DFT results

According to r2SCAN on r2SCAN+rVV10 geometries, a C atom (in C2H3O2; bonded to 2 O and C) of reacted acetic acid (split into C2H3O2 (on Zn) and H (on O)) on hydroxylated wz-ZnO(0001) (5.6 μ-OH nm⁻²) (surface coverage 0.92 nm⁻²) (remark: the slab has an unscreened polarization field; other products may be lower; less sure, as electrons probably drifted into a level that the hole pulls down) has a Bader charge on core-ionised C, counting the hole's positive charge of 0.45 e and an increase in the adsorbate's Bader electron population with the core hole (an overestimate of the charge transfer) of 0.37.

At the RPBE//rev-vdW-DF2 level, CH3N(CH2)NH2 adsorbed on Mo/N-terminated β-Mo2N(001) (remark: the same calculation in rev-vdW-DF2 missed its lab check) shows a reaction energy to form it from the gases CH4, NH3 and H2 of 3.37 eV.